Compound & Space group & System & Method & Result \\
\hline
PtCoO2 & R-3m & P substituting for O, 1 in 14 & DFT (r2SCAN) & lattice parameter along the a axis 2.842 Å; unit-cell parameter c 18.15 Å; average bond length at the dopant site (4 nearest neighbors) 2.061 Å; change in cell volume per atom 3.445 % \\
C54 TiSi2 & Fddd & - & DFT (r2SCAN) & D(E) averaged from about 0.2 eV below to about 0.2 eV above E$_{F}$ 0.344 states/eV per atom \\